First-principles data

- Cu3VSe4 (space group P-43m): r²SCAN shifted to the HSE06 gap absorption coefficient at 589 nm from direct transitions 0.098 per μm, theoretical maximum power conversion efficiency of a 0.5 μm thick solar cell from direct absorption 13.6 %
- cubic Ba<sub>3</sub>BiI<sub>3</sub> (space group Pm-3m): r²SCAN+rVV10 shifted to the HSE06 gap absorption coefficient at 589 nm from direct transitions 13 per μm, theoretical maximum power conversion efficiency of a 0.5 μm thick solar cell from direct absorption 32.8 %
- double perovskite Cs<sub>2</sub>CuSbCl<sub>6</sub>: r²SCAN+rVV10 shifted to the HSE06 gap absorption coefficient at 589 nm from direct transitions 0.00 per μm, theoretical maximum power conversion efficiency of a 0.5 μm thick solar cell from direct absorption 3.4 %
- cubic NaLiMgGe (space group F-43m): r²SCAN shifted to the HSE06 gap absorption coefficient at 589 nm from direct transitions 23 per μm, theoretical maximum power conversion efficiency of a 0.5 μm thick solar cell from direct absorption 2.2 %
- cubic Rb<sub>2</sub>SrPuO<sub>6</sub> (space group Fm-3m): r²SCAN shifted to the HSE06 gap absorption coefficient at 589 nm from direct transitions 0.00 per μm, theoretical maximum power conversion efficiency of a 0.5 μm thick solar cell from direct absorption 2.4 %
- luzonite-type In<sub>0.75</sub>Ga<sub>0.25</sub>As (space group P-43m): r²SCAN+rVV10 shifted to the HSE06 gap absorption coefficient at 589 nm from direct transitions 10 per μm, theoretical maximum power conversion efficiency of a 0.5 μm thick solar cell from direct absorption 17.2 %
- cubic TaMnFeGe (space group F-43m): r²SCAN shifted to the HSE06 gap absorption coefficient at 589 nm from direct transitions 4.6 per μm, theoretical maximum power conversion efficiency of a 0.5 μm thick solar cell from direct absorption 13.4 %
- cubic TiVRhIn (space group F-43m): r²SCAN shifted to the HSE06 gap absorption coefficient at 589 nm from direct transitions 16 per μm, theoretical maximum power conversion efficiency of a 0.5 μm thick solar cell from direct absorption 15.1 %
- KBaHgAs (space group F-43m): r²SCAN+rVV10 shifted to the HSE06 gap absorption coefficient at 589 nm from direct transitions 45 per μm, theoretical maximum power conversion efficiency of a 0.5 μm thick solar cell from direct absorption 20.2 %
- cubic SiAs<sub>4</sub>Se<sub>8</sub> (space group F-43m): r²SCAN+rVV10 shifted to the HSE06 gap absorption coefficient at 589 nm from direct transitions 20 per μm, theoretical maximum power conversion efficiency of a 0.5 μm thick solar cell from direct absorption 13.7 %
- cubic K<sub>2</sub>PoTeO<sub>6</sub> (space group Fm-3m): r²SCAN shifted to the HSE06 gap+SOC absorption coefficient at 589 nm from direct transitions 0.00 per μm, theoretical maximum power conversion efficiency of a 0.5 μm thick solar cell from direct absorption 1.7 %
- cubic Ca<sub>12</sub>Bi<sub>4</sub>PN<sub>3</sub> (space group Im-3m): r²SCAN+rVV10 shifted to the HSE06 gap absorption coefficient at 589 nm from direct transitions 15 per μm, theoretical maximum power conversion efficiency of a 0.5 μm thick solar cell from direct absorption 29.3 %
- cubic K<sub>3</sub>ReH<sub>6</sub> (space group Fm-3m): r²SCAN shifted to the HSE06 gap absorption coefficient at 589 nm from direct transitions 0.00 per μm, theoretical maximum power conversion efficiency of a 0.5 μm thick solar cell from direct absorption 3.1 %
- zinc-blende GaP: r²SCAN shifted to the HSE06 gap absorption coefficient at 589 nm from direct transitions 0.00 per μm, theoretical maximum power conversion efficiency of a 0.5 μm thick solar cell from direct absorption 4.8 %
- cubic Cs<sub>2</sub>HgPo (space group Fm-3m): r²SCAN shifted to the HSE06 gap+SOC absorption coefficient at 589 nm from direct transitions 43 per μm, theoretical maximum power conversion efficiency of a 0.5 μm thick solar cell from direct absorption 23.2 %
- cubic TlPt<sub>3</sub>O<sub>4</sub> (space group Fm-3m): r²SCAN shifted to the HSE06 gap+SOC absorption coefficient at 589 nm from direct transitions 2.7 per μm, theoretical maximum power conversion efficiency of a 0.5 μm thick solar cell from direct absorption 24.9 %